{"formula": "CaF2", "sg": "Fm-3m", "case": "O on F's site next to Y on Ca's site, charge 0, C3v symmetry", "xc": "DFT (r2SCAN)", "length of the defect's O-Y bond [Å]": 2.102, "total spin moment m_spin [μ_B]": 0}